## trigonal TlCu4Br5 in No. 156
r2SCAN+rVV10 results
net moment: 0.00 μB per atom

## trigonal CdAs2O6 in No. 162
r2SCAN results
density: 5.97 g/cm³
energy above competing phases: -65 meV/atom
cohesive energy: 4.06 eV/atom

## hexagonal ScSI in No. 186
PBE results
volume: 32.2 Å³ per atom

## trigonal Li3Be2Ga2F13 in No. 143
r2SCAN results
net moment: 0.00 μB per atom

## triclinic TiCl3 in No. 2
rev-vdW-DF2 results
remark: the magnetic order is undecided
net moment: 0.00 μB per atom

## chalcopyrite MgSiN2 in I-42d
derived from the RPA on formation and cohesion (on PBEsol's orbitals) results
formation energy per N atom by the RPA: -2.49 eV

## rhombohedral Co2Rh4ZnGa in No. 166
r2SCAN results
volume: 13.1 Å³ per atom

## orthorhombic CaNpF6 in No. 31
r2SCAN results
energy of formation: -4.12 eV per atom